Simulation summary

DFT (PBEsol) gives In2Pd9Ta (I4/mmm, No. 139) an average volume per atom of 15.4 A^3/atom. vdW-DF2 gives Ni incorporated on the Au sublattice (NiAu) (site 5 of 6) in Ag2Au10La (P-1, No. 2) (site fraction 1/20) an average DOS within approximately ±0.4 eV of the Fermi level of 0.363 states/eV per atom. DFT (r2SCAN) predicts that Cd incorporated on the Zn sublattice (CdZn) (site 2 of 2) in Zn3BeO4 (Pmn2_1, No. 31) (site fraction 1/12) has a substitution energy of 1.26 eV. r2SCAN+D3(BJ) predicts that As incorporated on the S sublattice (AsS) (next to 3 Re) in SnRe3S4Te4 (R3m, No. 160) (site fraction 1/16) has an average DOS within approximately ±0.4 eV of the Fermi level of 0.398 states/eV per atom. hybrid DFT (HSE06) predicts that In5Zn2Zr4 (P2/m, No. 10) has a ΔHf of -0.38 eV per atom. DFT (r2SCAN) predicts that neutral O at an interstitial site (O_i) in Pd7Ru (Fm-3m, No. 225) (in the ruthenium-rich limit, using a cell of 32 atoms) (remark: doubtful) has a defect formation energy of 0.26 eV. PET-MAD-S 1.6 (machine-learned potential) gives Zn2AuMg(100) surface (I-4m2, No. 119) (10.1 Å thick film) a γ_surf of 1.00 J/m^2. HISS gives LaO2(010) surface (Amm2, No. 38) (7.4 Å thick film) an electron affinity χ of 1.82 eV. DFT (r2SCAN) predicts that Ni3Pt (R-3m, No. 166) has a bulk modulus B of 222 GPa. r2SCAN+rVV10 predicts that the (100) surface of CaCo2Si2N (I4/mmm) (3.7 Å film) (remark: doubtful) has a spin polarization P close to the Fermi level of -17.26 %. DFT (r2SCAN) predicts that BiSnCuTe3(010) surface (P2_1/m, No. 11) (4.2 Å thick film) has an electron affinity χ of 3.78 eV. DFT (LDA) predicts that Ru2Cr(10-10) surface (P6_3/mmc, No. 194) (3.6 Å thick film) (remark: doubtful: it includes the strain energy of another functional's geometry) has a γ_surf of 3.55 J/m^2.